DFT results

HISS run on CsNaPH (11-20) (P3m1), 20.3 Å thin film finished: calculated E_g (direct) = 1.884 eV
HSE06 run on YbNi₂P₂ (100) (I4/mmm), 9.6 Å thin film finished: average DOS within approximately ±0.2 eV of the Fermi level = 0.348 states/eV per atom
mBEEF run on L21 MnCo₂Al finished: average DOS within approximately ±0.4 eV of the Fermi level = 0.686 states/eV per atom, spin polarization near E_F = 42.38 %, maximum site-projected spin moment = 2.898 μB
PBEsol run on LiCaCoH6 (F-43m) (remark: without LO-TO splitting) finished: highest-frequency Γ mode without LO–TO splitting = 1896 cm^-1
rVV10 run on Hf2TaSe6 (C2/m), sheet, 1 layer finished: energy of cleavage = 0.38 J/m2
PET-OMat-S (machine-learned potential) run on Ta5W4Al (P4/mmm), (110) surface, 4.6 Å film finished: surface energy σ = 2.54 J/m2
r2SCAN run on Mo₃N₂ (R-3m), phosphorus substitutional on nitrogen (P_N), 1-in-14 replacement finished: substitution energy = 1.80 eV
r²SCAN+rVV10 run on Hf₂TiCu₄Si₄ (C2/m), neutral copper antisite on the silicon site (Cu_Si) (next to 6 Cu, 2 Hf and 1 Ti), supercell of 33 atoms finished: average DOS within approximately ±0.4 eV of the Fermi level = 0.402 states/eV per atom
LDA run on Ga5Al3P8 (Pm), neutral Al vacancy (site 1 of 3), 32-atom cell (remark: doubtful: the moment doesn't fit the electron count, so bands are partly filled on this k-mesh) finished: total spin magnetic moment of the cell = 0.659 μB, maximum site-projected spin moment = 0.402 μB
HSE06 run on Ta₂MoMn (P4/mmm), vanadium substitutional on tantalum, 1-in-16 replacement finished: substitution energy = 0.48 eV
HISS run on Mo4S5SeTe2 (Pm), neutral S vacancy (site 2 of 5), 24-atom cell finished: calculated maximum gap around the Fermi energy = 0.370 eV, calculated gap between the highest occupied and lowest unoccupied levels = 0.370 eV
HISS+SOC run on ordered Sn₀.₂₅Si₀.₇₅ (100) (Pmmn), hydrogen-terminated film, 10.1 Å thick finished: calculated E_g = 1.98 eV